1. Fm-3m Al(110) on P63mc GaN(11-20), fit 2: r2SCAN+rVV10 (remark: this method failed a lab check: work of separation) ideal work of separation (W_sep) 2.01 J m-2